Within hybrid DFT (HSE06), O vacancy with 2 added H atoms near the amorphous SiO₂/amorphous InGaZnO₄ interface (at a depth of 2.2 Å in amorphous InGaZnO₄ from interface 1) (remark: one site in one model; the passivant doesn't stay bonded at the defect) is found to have a net spin moment (charge state +4) of 0.00 μB.

Within hybrid DFT (HSE06), an interface-adjacent O vacancy for o-Hf₀.₅Zr₀.₅O₂(100) on a-SiO₂ (o-Hf₀.₅Zr₀.₅O₂, 3.0 Å from interface 2, 2×Hf + 1×Zr coordination) (remark: one site in one model) is found to have a net spin moment (charge state +1) of 1 μB, a shortest distance across the vacancy, Hf-Zr (charge state +1) of 3.75 Å and a largest Hirshfeld spin of one atom, on Zr (charge state +1) of 0.34 μB.

Within hybrid DFT (HSE06), V_Si near the SiO₂/Si₀.₇₅Ge₀.₂₅(001) interface (Si₀.₇₅Ge₀.₂₅ pseudomorphic to Si) (2.0 Å into the Si₀.₇₅Ge₀.₂₅ from interface 2, site bonded to 4 Si) (remark: one site in one model; the defect moves or rebonds away from this site) is found to have a net spin moment (charge state 0) of 0.00 μB and a shortest distance across the vacancy, Si-Si (charge state 0) of 2.38 Å.

a near-interface V_N in a pseudomorphic Al₀.₂₅Ga₀.₇₅N/GaN(0001) heterostructure (d = 1.0 Å into Al₀.₂₅Ga₀.₇₅N from interface 1, (0001) Ga-face of GaN abutting Al₀.₂₅Ga₀.₇₅N, NN: 4 Ga) was studied in hybrid DFT (HSE06) (remark: one site in one model), where its net spin moment (charge state 0) equals 1 μB, its shortest distance across the vacancy, Ga-Ga (charge state 0) equals 2.92 Å and its largest Hirshfeld spin of one atom, on Ga (charge state 0) equals 0.14 μB.

Within DFT (r2SCAN), an added copper atom in amorphous SiOₓ at x = 1.5 (charge state q = +1, arithmetic mean over cells) (remark: the glass is a bond-switching model) is found to have a net spin moment (at the start of migration) of 0 μB, a distance from Cu to its nearest atom (at the start of migration) of 1.98 Å and a strain energy of the glass (at the start of migration) of 0.55 eV.

oxygen vacancy near the a-Al₂O₃/a-InGaZnO₄ interface (distance to interface 2 = 3.9 Å, in a-InGaZnO₄, nearest neighbors 3 × Ga, 1 × Zn) was studied in hybrid DFT (HSE06) (remark: one site in one model), where its net spin moment (charge state 0) equals 0.00 μB and its shortest distance across the vacancy, Ga-Zn (charge state 0) equals 2.47 Å.

oxygen-vacancy–hydrogen complex near the interface of an amorphous HfO₂ film on amorphous InGa₃Zn₂O₈ (at a depth of 0.7 Å in amorphous InGa₃Zn₂O₈ from interface 1) was studied in hybrid DFT (HSE06) (remark: one site in one model; the passivant doesn't stay bonded at the defect), where its net spin moment (charge state +2) equals 1 μB, its length of the H atom's shortest bond, to O (charge state +2) equals 0.961 Å, its intrinsic atomic orbital (IAO) charge of the H atom (charge state +2) equals 0.39 e and its largest Hirshfeld spin of one atom, on Ga (charge state +2) equals 0.30 μB.

N interstitial within a freestanding 2H-MoTe₂ monolayer was studied in hybrid DFT (HSE06) (remark: the same atoms are lower as another defect; may be a broken-symmetry spin state; such sites, shapes and spins missed their lab check), where its net spin moment (charge -1) equals 2 μB and its net spin moment (charge -2) equals 1 μB.